Calculated properties

When NaVF3 [R3c] (start: HSE06) is calculated with DFT (HSE06), the band gap of the HSE06 run from which G0W0 starts is 3.46 eV.